MACE-MPA-0 (machine-learned potential) run on monoclinic Al7Ni (C2/m, no. 12), -0.75% (001) biaxial strain finished: mean atomic volume = 15.2 Å³/atom
PET-MAD-S 1.6 (machine-learned potential) run on BGaAlSb3 (P3m1) finished: heat of formation = 0.09 eV per atom
PBEsol run on trigonal Ga3InCu4O8 (P-3m1, no. 164), +2.25% [11-20]/[0001] shear strain (remark: doubtful) finished: harmonic mean of the directional hole effective masses = 3.189 mₑ
GFN1-xTB (tight binding) run on Ga5InP4As2 (Cm) finished: mean atomic volume = 23.2 Å³/atom
PET-OMat-S (machine-learned potential) run on monoclinic Ge2BiSbS5 (Cm, no. 8) finished: mean atomic volume = 25.1 Å³/atom
LDA run on rhombohedral Sn4Fe3Ru (R3, no. 146) finished: heat of formation = 0.06 eV per atom
PBE+D3 run on orthorhombic ordered Ga0.8Al0.2As (Imm2, no. 44), ε_[100] = -2.25%, uniaxial finished: conduction-band effective mass = 0.04 mₑ
rVV10 run on trigonal ordered Sn1.5Si0.5C (P3m1, no. 156) (remark: doubtful) finished: density of electronic states g(E) within roughly 0.2 eV on either side of the Fermi level = 0.280 states/eV per atom
PBE run on tetragonal Mo2TaTi (P4/mmm, no. 123) finished: bulk elastic modulus = 196 GPa
LDA run on InB7N8 (Imm2) (remark: doubtful) finished: conduction-band effective mass = 0.83 mₑ
PBE run on 211 MAX phase Zr2CAl finished: mean atomic volume = 17.4 Å³/atom
PBE+U run on monoclinic Mn2Co2ZnO8 (C2, no. 5) finished: heat of formation = -1.55 eV per atom
LDA run on monoclinic ordered WSe1.5S0.5 (Cm, no. 8) (remark: doubtful: it includes the strain energy of another functional's geometry) finished: heat of formation = -0.71 eV per atom
GFN1-xTB (tight binding) run on HfTi5C3N3 (Cm), +1.2% biaxial strain in the (100) plane finished: E_strain = 4.077 meV/atom, mean biaxial stress (tension positive) = 5.104 GPa
PBE+D3(BJ) run on ZrTaSe4 (P-3m1) finished: heat of formation = -1.04 eV per atom
WC run on cubic SnTe, +1% (001) biaxial strain finished: E_strain = 2.720 meV/atom, mean biaxial stress (tension positive) = 1.308 GPa
PBEsol run on hexagonal ordered W0.8Mo0.2N (P-6m2, no. 187), ε_[0001] = +0.5%, uniaxial finished: density of electronic states g(E) within roughly 0.2 eV on either side of the Fermi level = 0.516 states/eV per atom, E_strain = 0.317 meV/atom, longitudinal stress in uniaxial tension (+) or compression (−) = 2.687 GPa
PBEsol run on monoclinic NbTi3Hf2N6 (C2/m, no. 12), +2% (001) biaxial strain finished: density of electronic states g(E) within roughly 0.4 eV on either side of the Fermi level = 0.422 states/eV per atom, E_strain = 15.36 meV/atom, mean biaxial stress (tension positive) = 11.82 GPa
PBEsol run on rhombohedral Zr3CN (R3c, no. 161) finished: density of electronic states g(E) within roughly 0.2 eV on either side of the Fermi level = 0.777 states/eV per atom
HSE06+D3(BJ) run on orthorhombic ordered Ge0.75Si0.25O2 (Cmmm, no. 65) (remark: doubtful: it includes the strain energy of another functional's geometry) finished: energy relative to the Immm ordering = -3.407 meV/atom
PBE run on orthorhombic Sn4NbSc (F222, no. 22), +1% (010) biaxial strain finished: density of electronic states g(E) within roughly 0.2 eV on either side of the Fermi level = 0.461 states/eV per atom, E_strain = 3.098 meV/atom, mean biaxial stress (tension positive) = 2.215 GPa
WC run on zinc-blende HfC (remark: doubtful: it includes the strain energy of another functional's geometry) finished: energy relative to the rock-salt phase = 712.8 meV/atom
GFN1-xTB (tight binding) run on β-Si3N4 (P63/m), +2.25% biaxial strain in the (11-20) plane, other dimensions held finished: harmonic mean of the directional hole effective masses = 1.726 mₑ, E_strain = 15.81 meV/atom, mean biaxial stress (tension positive) = 9.473 GPa
EAM (force field) run on FeCoPtNi5 (P4/mmm), -2.4% uniaxial strain along [110] finished: E_strain = 3.947 meV/atom, longitudinal stress in uniaxial tension (+) or compression (−) = -4.947 GPa